crystal  space group  method  result  lab value
ZnCN<sub>2</sub>  I-42d, #122  a calculation of effective masses (r²SCAN on HSE06's structure, without spin-orbit coupling)  density-of-states mass of the electrons 0.79 mₑ; density-of-states mass of the holes 8.79 mₑ; mean hole mass 2.31 mₑ; electrons' least distance to the next band, among the states near their edge 0.95 eV; electron mass in the lightest direction 0.77 mₑ; electron mass in the heaviest direction 0.84 mₑ  -
AsS<sub>3</sub>  I2<sub>1</sub>3, #199  r²SCAN+rVV10, without spin-orbit coupling, at 300 K  density-of-states mass of the electrons 7.17 mₑ; density-of-states mass of the holes 5.19 mₑ  -
ScSbO<sub>4</sub>  P-42<sub>1</sub>m, #113  r²SCAN+rVV10  density-of-states mass of the electrons 0.44 mₑ; density-of-states mass of the holes 1.76 mₑ; electrons' least distance to the next band, among the states near their edge 1.23 eV; electron mass in the lightest direction 0.45 mₑ; electron mass in the heaviest direction 0.48 mₑ; distance from the electrons' edge to the other spin's 0.00 eV  -
Ag<sub>3</sub>TlF<sub>6</sub>  P2<sub>1</sub>/c, #14  r²SCAN+rVV10  density-of-states mass of the electrons 0.46 mₑ; density-of-states mass of the holes 12.25 mₑ; electrons' least distance to the next band, among the states near their edge 2.14 eV; electron mass in the lightest direction 0.42 mₑ; electron mass in the heaviest direction 0.50 mₑ; distance from the electrons' edge to the other spin's 0.00 eV  -
AlMgSbTe  Pmn2<sub>1</sub>, #31  r²SCAN+rVV10, at 300 K  density-of-states mass of the electrons 0.63 mₑ; density-of-states mass of the holes 1.32 mₑ  -
SiC  Aem2, #39  a calculation of effective masses (r²SCAN on HSE06's structure, without spin-orbit coupling)  density-of-states mass of the electrons 0.40 mₑ; density-of-states mass of the holes 1.50 mₑ; mean hole mass 1.18 mₑ; electrons' least distance to the next band, among the states near their edge 0.94 eV; electron mass in the lightest direction 0.25 mₑ; electron mass in the heaviest direction 0.58 mₑ  SiC (phase not stated): hole mass = 1 m_e, electron mass = 0.6 m_e (mean value)
TlIn(BO3)2  R-3  r²SCAN+rVV10  density-of-states mass of the electrons 0.49 mₑ; density-of-states mass of the holes 5.04 mₑ; electrons' least distance to the next band, among the states near their edge 3.89 eV; electron mass in the lightest direction 0.40 mₑ; electron mass in the heaviest direction 0.79 mₑ; distance from the electrons' edge to the other spin's 0.00 eV  -
Sc<sub>2</sub>Pr<sub>2</sub>SrO<sub>7</sub>  P2<sub>1</sub>, #4  r²SCAN+rVV10  density-of-states mass of the electrons 3.11 mₑ; density-of-states mass of the holes 7.41 mₑ; electrons' least distance to the next band, among the states near their edge 0.27 eV; electron mass in the lightest direction 0.95 mₑ; electron mass in the heaviest direction 11.97 mₑ; distance from the electrons' edge to the other spin's 0.00 eV  -
Ga3Al2O6(AsO4)  R-3  r²SCAN+rVV10  density-of-states mass of the electrons 0.40 mₑ; density-of-states mass of the holes 7.35 mₑ; electrons' least distance to the next band, among the states near their edge 0.83 eV; electron mass in the lightest direction 0.36 mₑ; electron mass in the heaviest direction 0.56 mₑ; distance from the electrons' edge to the other spin's 0.00 eV  -
GaO<sub>2</sub>H  P6<sub>3</sub>mc, #186  r²SCAN+rVV10  density-of-states mass of the electrons 0.32 mₑ; density-of-states mass of the holes 13.37 mₑ; electrons' least distance to the next band, among the states near their edge 1.88 eV; electron mass in the lightest direction 0.30 mₑ; electron mass in the heaviest direction 0.39 mₑ; distance from the electrons' edge to the other spin's 0.00 eV  -
AgAlO2  P63/mmc  r²SCAN, without spin-orbit coupling, at 300 K  density-of-states mass of the electrons 0.65 mₑ; density-of-states mass of the holes 17.36 mₑ  -
FeNi<sub>23</sub>Zn<sub>6</sub>O<sub>30</sub>  Cm, #8  r²SCAN+U, without spin-orbit coupling, at 300 K  density-of-states mass of the electrons 0.24 mₑ; density-of-states mass of the holes 12.77 mₑ  -